Calculated properties

At the r²SCAN level, BaGe in Cmcm shows an average interband ε2 from 800 to 2500 nm of 11.4, a ⟨σ_abs⟩/V over the 700–1350 nm band for a small sphere in H₂O of 5.0 μm² per μm³ and a ⟨σ_abs⟩/V over the 400–700 nm band for a small sphere in H₂O of 11.3 μm² per μm³.
At the r²SCAN level, Sc4BSe3 in Cmmm shows an average interband ε2 from 800 to 2500 nm of 7.1, a ⟨σ_abs⟩/V over the 700–1350 nm band for a small sphere in H₂O of 7.3 μm² per μm³ and a ⟨σ_abs⟩/V over the 400–700 nm band for a small sphere in H₂O of 15.9 μm² per μm³.
According to r²SCAN, SrY8Co4 in I4/m has an average interband ε2 from 800 to 2500 nm of 34.0, a ⟨σ_abs⟩/V over the 700–1350 nm band for a small sphere in H₂O of 5.0 μm² per μm³ and a ⟨σ_abs⟩/V over the 400–700 nm band for a small sphere in H₂O of 19.3 μm² per μm³.
At the r²SCAN level, VAl in Cmmm shows an average interband ε2 from 800 to 2500 nm of 24.0, a ⟨σ_abs⟩/V over the 700–1350 nm band for a small sphere in H₂O of 3.8 μm² per μm³ and a ⟨σ_abs⟩/V over the 400–700 nm band for a small sphere in H₂O of 10.8 μm² per μm³.